According to r2SCAN meta-GGA, the (100) surface of BaLa2Se4 (space group I-42d) (another cut) (remark: perhaps lowered by a distortion) has a surface energy γ of 0.6 J/m^2.
At the r2SCAN meta-GGA level, Ba₃CrO₆ (110) (space group Cmc2₁) (spin-restricted) shows a surface energy γ of 0.2 J/m^2.